Calculated properties

Task: estimate the PBEsol result for LuBr2I (Cmcm).
Answer: electron effective mass m* 0.68 m_e

Task: estimate the HISS result for trigonal Pb2SnSe2Te (#164) ((10-10) biaxial strain, ε = +3%).
Answer: calculated band gap E_g 0.34 eV

Q: What does vdW-DF-C09 give for rhombohedral Zr3Mg2 (#166)?
A: The cell volume per atom is 21.6 Å³/atom.

Q: What does TM give for TiAgB (Cmcm) (-2.4% biaxial strain in the (100) plane) (remark: doubtful)?
A: The strain energy is 12.94 meV/atom.

Task: estimate the r2SCAN+rVV10 result for orthorhombic TlGaAl3As5 (#44).
Answer: enthalpy of formation -0.41 eV atom⁻¹

Task: estimate the PBEsol result for tetragonal RuIn3 (#136) (under biaxial strain of +2% in the (110) plane, other dimensions fixed).
Answer: strain energy 11.56 meV/atom and average of the two in-plane principal stresses (tension taken as positive) 3.993 GPa

Experiment gives unstrained AuSn2 (Pbca) a band gap of 0 eV (a metal, no gap).
Q: What does HSE06 give for orthorhombic AuSn2 (#58) ((010) biaxial strain, ε = +1.5%)?
A: The calculated band gap E_g is 0.00 eV.

Task: estimate the PET-OMat-S (machine-learned potential) result for tetragonal Mg2RhAu4 (#139).
Answer: single-crystal elastic constant C44 52.58 GPa, isotropic Poisson ratio (VRH) 0.333, longitudinal sound speed in the polycrystalline material 3.615 km/s, polycrystalline transverse sound velocity 1.808 km/s and Debye characteristic temperature from elastic data 228.3 K

Q: What does CAM-B3LYP give for monoclinic Cs2K2Cd4AsP3 (#8) (pressurized to 1 GPa)?
A: The cell volume per atom is 30.3 Å³/atom.

Q: What does PET-OMAD-S (machine-learned potential) give for tetragonal TiSi (#123) (remark: without LO-TO splitting)?
A: The highest optical phonon frequency at Γ is 355 cm⁻¹.

Task: estimate the HSE06 result for tetragonal BaMg2AgZn (#107).
Answer: density of electronic states g(E) within roughly 0.2 eV on either side of the Fermi level 0.618 states/eV per atom

Task: estimate the MACE-MPA-0+D3(BJ) (machine-learned potential) result for rhombohedral ZrOHI (#166).
Answer: bulk elastic modulus 43 GPa

Task: estimate the PET-OMAD-S (machine-learned potential) result for monoclinic Ag2CdSnSe3S (#6).
Answer: cell volume per atom 26.4 Å³/atom

Task: estimate the rev-vdW-DF2 result for triclinic ZnGa2STe2Se (#1).
Answer: cell volume per atom 27.1 Å³/atom

Q: What does PET-OMAD-S (machine-learned potential) give for tetragonal CsLi2TeI (#107)?
A: The isotropic shear modulus μ (Hill approximation) is 8.68 GPa, the VRH Young's modulus is 21.66 GPa, the single-crystal elastic constant C11 is 31.12 GPa, the single-crystal elastic constant C12 is 4.17 GPa, the single-crystal elastic constant C13 is 8.99 GPa and the single-crystal elastic constant C33 is 22.73 GPa.

Q: What does PBEsol+SOC give for LaIr5Al2 (I4/mmm)?
A: The calculated band gap E_g is 0.00 eV.

Q: What does r²SCAN give for Na2AgF3 (Immm)?
A: The cell parameter a is 3.273 Å, the cell length b is 4.725 Å, the unit-cell edge length c is 10.22 Å, the calculated density is 4.431 g/cc and the mean nearest-neighbour (NN) spacing is 2.290 Å.

Q: What does HSE06 give for cubic LiTiRhSn (#216)?
A: The calculated E_g^dir is 2.099 eV.

Q: What does r²SCAN give for rhombohedral Lu2AsBi (#166) ((0001) biaxial strain, ε = +2.4%) (remark: without LO-TO splitting)?
A: The highest optical phonon frequency at Γ is 156 cm⁻¹.

Q: What does r2SCAN+SOC give for rhombohedral In4NP3 (#160) ((0001) biaxial strain, ε = +1%) (remark: doubtful: the average over energy may be far from the value at the Fermi level itself, and can even change the other way)?
A: The density of electronic states g(E) within roughly 0.2 eV on either side of the Fermi level is 0.041 states/eV per atom.

Q: What does r2SCAN+D3(BJ) give for monoclinic PbCl4 (#15)?
A: The cell parameter a is 12.06 Å, the cell length b is 5.349 Å, the unit-cell edge length c is 10.50 Å, the calculated density is 3.815 g/cc, the mean nearest-neighbour (NN) spacing is 2.399 Å and the ∠(a, c) of the conventional cell is 116.2 deg.

Q: What does WC give for trigonal Li2SrTe2 (#164)?
A: The cell volume per atom is 28.3 Å³/atom.

Q: What does r2SCAN+D3(BJ)-ATM give for monoclinic ScTaO4 (#12)?
A: The enthalpy of formation is -3.47 eV atom⁻¹.

Q: What does PET-OMAD-S (machine-learned potential) give for rhombohedral HfSeH2 (#160)?
A: The cell volume per atom is 11.6 Å³/atom.

Task: estimate the r²SCAN result for monoclinic InZnAs2 (#10).
Answer: calculated density 6.324 g/cc, mean nearest-neighbour (NN) spacing 2.595 Å, cell parameter a 4.408 Å, cell length b 3.812 Å, unit-cell edge length c 5.413 Å and ∠(a, c) of the conventional cell 107.7 deg

Q: What does PBEsol give for tetragonal LaY4Au (#123)?
A: The cell volume per atom is 28.7 Å³/atom.

Task: estimate the PBEsol result for Cu2ScAlS4 (I-42m).
Answer: bulk elastic modulus 85 GPa

Task: estimate the r²SCAN result for zinc-blende CdTe (F-43m) (-1% biaxial strain in the (111) plane).
Answer: strain energy 1.858 meV/atom and average of the two in-plane principal stresses (tension taken as positive) -0.735 GPa

Task: estimate the PET-MAD-S 1.6 (machine-learned potential) result for tetragonal Ti4MoAl (#123) (remark: doubtful: the cell is unstable against strain in DFT).
Answer: single-crystal elastic constant C44 39.55 GPa, isotropic Poisson ratio (VRH) 0.361, longitudinal sound speed in the polycrystalline material 5.673 km/s, polycrystalline transverse sound velocity 2.648 km/s and Debye characteristic temperature from elastic data 348.3 K

Q: What does PBEsol give for TeO3 (R-3c) (-0.8% biaxial strain in the (10-10) plane)?
A: The low-frequency dielectric constant is 14.5.

Task: estimate the r²SCAN result for monoclinic CaSn2O5 (#15).
Answer: lowest optical phonon frequency at Γ (imaginary shown as negative) -71.17 cm⁻¹, average high-frequency dielectric constant 3.736 and polarization-averaged long-wavelength refractive index 1.933

Task: estimate the LDA result for tetragonal Ba3CoN2O (#123).
Answer: cell volume per atom 20.1 Å³/atom